First-principles data

Au substituting for Ge in A15 Nb3Ge (Pm-3n) (1 in 8) was studied in revTPSS (remark: doubtful: it includes the strain energy of another functional's geometry), where its energy of substitution equals 1.06 eV.
Hf substituting for Al in ZnAl2O4 spinel (Fd-3m) (1 in 16) was studied in SevenNet-0 (machine-learned potential), where its energy of substitution equals 0.12 eV.